compound, space group, case, method, remark, surface energy σ [J/m²]
(0 1 7)-oriented Zn2AlO2N surface, Imm2, -, r2SCAN meta-GGA, -, 1.55
(2 1 0)-oriented MgB12 surface, Fm-3m, -, r²SCAN+rVV10, perhaps lowered by a distortion, 2.54
(2 1 1)-oriented CaPt2Zn4 surface, P42/mnm, -, r2SCAN meta-GGA, -, 1.14
(11-20)-oriented Zr5Sb3P surface, P63/mcm, -, r2SCAN meta-GGA, -, 1.31
(1 1 0)-oriented pyrochlore Cd2Sb2O7 surface, -, -, r2SCAN meta-GGA, -, 1.65
(1 0 2)-oriented monoclinic Y2WO6 surface, -, -, r2SCAN meta-GGA, -, 1.18
Sc2Zr3Ge4, Pnma, (101) surface, r2SCAN meta-GGA, -, 1.42
(0 0 1)-oriented Ca2TiWO6 surface, P21/c, -, r²SCAN+U+rVV10, -, 1.52
(0 1 0)-oriented Tl2Ag2GeTe4 surface, Fmm2, -, r2SCAN meta-GGA, -, 0.13
(0001)-oriented RbLuSe2 surface, R-3m, -, r2SCAN meta-GGA, -, 0.50
(1 1 0)-oriented Ba3Pb2MgO8 surface, Pm, -, r2SCAN meta-GGA, -, 0.59
(1 0 0)-oriented bcc La surface, -, -, r2SCAN meta-GGA, -, 0.65
Ag24Sb7SiS32, Cm, (110) surface, r2SCAN meta-GGA, -, 0.19
Ta3Nb2Ge4, P21/c, (11-1) surface, r2SCAN meta-GGA, -, 1.56
(1 0 0)-oriented Ba4Pd3 surface, I-43d, -, r2SCAN meta-GGA, -, 0.48
(1 1 1)-oriented Ta11MoSi24 surface, C2, -, r2SCAN meta-GGA, -, 2.08